DFT results

Q: What does DFT-HSE06 give for triclinic ScNaNbVO7 (#1)?
A: The calculated energy gap is 4.8 eV.

Task: estimate the rSCAN result for rhombohedral AlIn2Ga3PAs5 (#146).
Answer: orientationally averaged effective hole mass (harmonic average) 0.156 m_0

Q: What does PET-OMat-S (machine-learned potential) give for the (100) surface of tetragonal BaPtIn3 (#107) (7.1 Å slab)?
A: The surface energy per unit area is 0.6 J m-2.

Q: What does DFT-HSE06 give for Pb replacing Al in cubic Ta6AlGe (#200) (1 out of 4)?
A: The DOS near EF (about ±0.4 eV) is 0.749 states/eV per atom.

Q: What does DFT-PBEsol give for monoclinic Ca4SnGeTe6 (#12) (remark: doubtful)?
A: The mean electronic dielectric constant ε∞ is 12.88 and the long-wavelength index of refraction (isotropic average) is 3.588.

Task: estimate the DFT-PBEsol result for Mo replacing vanadium in hexagonal trivanadium tetrasulfide (#176) (1 out of 12).
Answer: DOS near EF (about ±0.4 eV) 0.523 states/eV per atom

Task: estimate the DFT-r2SCAN result for the (100) surface of tetragonal LuCuCoP2 (#119) (5.6 Å slab).
Answer: work function 4.3 eV

Task: estimate the PET-OMat-S (machine-learned potential) result for tetragonal Hg2Zn3S4Se (#119).
Answer: bulk modulus K 58 GPa

Q: What does PET-OMat-S (machine-learned potential) give for trigonal SrBeSbH (#156)?
A: The formation energy from the elements is -0.6 eV/atom.

Task: estimate the DFT-HSE06 result for monoclinic Mg4Ni3Cu (#12).
Answer: calculated energy gap 0.0 eV

Task: estimate the r2SCAN+SOC result for the (001) surface of LaPb (I41/amd) (5.5 Å film) (remark: doubtful: it includes the strain energy of another functional's geometry).
Answer: surface energy per unit area 0.5 J m-2

Q: What does DFT-HSE06 give for As replacing Sb (next to 3 Al and 1 Ga) in orthorhombic ordered Ga0.25Al0.75Sb (#25) (1 out of 16)?
A: The calculated max. energy gap near EF is 1.421 eV and the calculated energy separation between the highest filled and lowest empty states is 1.421 eV.

Q: What does HISS give for orthorhombic TaNi2Si2 (#69)?
A: The DOS near EF (about ±0.4 eV) is 0.253 states/eV per atom.

Task: estimate the HSE03 result for monoclinic IrIn (#12).
Answer: DOS near EF (about ±0.2 eV) 0.432 states/eV per atom

Q: What does MS-B86bl give for a neutral Ti monovacancy in rhombohedral Hf2NbTi2C5 (#166) (40-atom cell, μi = μi(pure element)) (remark: doubtful: it includes the strain energy of another functional's geometry)?
A: The ΔEf is 8.2 eV.

Task: estimate the MS1 result for a sheet of CuTeSeCl (P21/c) (2 layers).
Answer: calculated direct band gap 1.171 eV

Q: What does MACE-MPA-0 (machine-learned potential) give for monoclinic Ba3Pt7Ga2 (#12)?
A: The volume per atom is 21 Å^3/atom.

Q: What does DFT-r2SCAN give for N replacing O (site 2 of 3) in orthorhombic Na3NpO4 (#69) (1 out of 16) (remark: doubtful: it includes the strain energy of another functional's geometry)?
A: The substitutional energy is 3.7 eV.

Q: What does DFT-PBEsol give for a neutral Al monovacancy (site 3 of 3) in orthorhombic Ti2AgAl3 (#38) (periodic cell with 36 atoms)?
A: The DOS near EF (about ±0.4 eV) is 0.693 states/eV per atom, the DOS spin polarization near EF is -0.95 %, the cell spin magnetic moment is 1.911 μB and the largest local magnetic moment (spin contribution) is 0.314 μB.

Q: What does DFT-r2SCAN give for the (001) surface of Ti2Se (C2/m) (9.1 Å film)?
A: The mean distance to the closest neighbouring atom is 2.611 Å, the z_max − z_min of the slab's atomic positions is 6.616 Å and the shortest interatomic distance d_min is 2.550 Å.

Q: What does DFT-PBEsol give for the (101) surface of La2Y4Sn3O2 (I4/mmm) (9.1 Å film)?
A: The DOS near EF (about ±0.2 eV) is 0.721 states/eV per atom.

Task: estimate the CAM-B3LYP result for Se replacing Cl (next to 2 Cd) in monoclinic K2CdCl4 (#12) (1 out of 16) (remark: doubtful).
Answer: calculated max. energy gap near EF 5.099 eV

Q: What does r2SCAN+SOC give for Sc replacing Mo in WC-type molybdenum mononitride (12.5% Sc-doped)?
A: The DOS near EF (about ±0.4 eV) is 0.435 states/eV per atom.

Task: estimate the DFT-r2SCAN result for monoclinic NbW4S8Se2 (#8).
Answer: DOS near EF (about ±0.4 eV) 0.241 states/eV per atom

Task: estimate the HSE12 result for the (11-20) surface of rhombohedral NaF3 (#166) (5.6 Å slab).
Answer: calculated energy gap 4.7 eV

Task: estimate the DFT-PBEsol result for a neutral Si monovacancy in tetragonal Mg2SiTe4 (#121) (periodic cell with 56 atoms).
Answer: calculated max. energy gap near EF 0.940 eV and calculated energy separation between the highest filled and lowest empty states 0.940 eV

Task: estimate the DFT-HSE06 result for Li replacing Cr in C15 TaCr2 (25% Li-doped).
Answer: DOS near EF (about ±0.4 eV) 0.651 states/eV per atom

Q: What does DFT-HSE06 give for Fe replacing Si in cadmium silicon phosphide chalcopyrite (1 out of 8)?
A: The calculated max. energy gap near EF is 1.254 eV and the calculated energy separation between the highest filled and lowest empty states is 1.254 eV.
Measurements on undoped CdSiP2 (I-42d) find a band gap of 2.2 eV.

Task: estimate the DFT-r2SCAN result for tetragonal RbLi2F3 (#139).
Answer: electron effective mass 0.58 m_0

Task: estimate the TPSS result for a neutral In vacancy (site 6 of 6) in In6N5As (P3m1) (36-atom cell) (remark: doubtful: the moment doesn't fit the electron count, so bands are partly filled on this k-mesh).
Answer: cell spin magnetic moment 1.399 μB and largest local magnetic moment (spin contribution) 0.350 μB

Q: What does DFT-PBEsol give for orthorhombic La2CrFeB8 (#38)?
A: The magnetization M is 0.2 μB per atom.

Q: What does DFT-PBEsol give for a (0001) surface slab of dihafnium selenide (thickness ~12 Å, Sn replacing the outermost Hf atoms)?
A: The mean distance to the closest neighbouring atom is 2.787 Å, the vertical height h between the lowest and highest atoms is 10.56 Å and the nearest-neighbor distance between a substituted site and the rest of the film is 3.032 Å.